DFT (r2SCAN) run on Fe6BC (Pmc2_1, No. 26) finished: B local moment = -0.20 Bohr magnetons, C local moment = -0.17 Bohr magnetons
DFT (r2SCAN) run on TiTaNi (Fddd, No. 70) finished: Ti local moment = 0.22 Bohr magnetons, Ta local moment = -0.06 Bohr magnetons, Ni local moment = -0.04 Bohr magnetons
r2SCAN+U run on Na2Fe(SO4)2·4H2O (P2_1/c, No. 14) finished: Fe local moment = 3.50 Bohr magnetons
DFT (r2SCAN) run on Co10GaB3 (Fm-3m) finished: Ga local moment = -0.04 Bohr magnetons, B local moment = -0.10 Bohr magnetons
r2SCAN+rVV10 run on Na2YUTe4 (P2/m, No. 10) finished: U local moment = 2.80 Bohr magnetons
r2SCAN+U run on GdFePoO6 (P-31c, No. 163) finished: Gd local moment = 6.89 Bohr magnetons, Fe local moment = 4.02 Bohr magnetons, O local moment = 0.10 Bohr magnetons
DFT (r2SCAN) run on Ca2MnPd3Sb4 (P-4m2, No. 115) finished: Mn local moment = 4.05 Bohr magnetons
DFT (r2SCAN) run on TiAu4Zn5 (P4/mmm, No. 123) finished: Ti local moment = 0.78 Bohr magnetons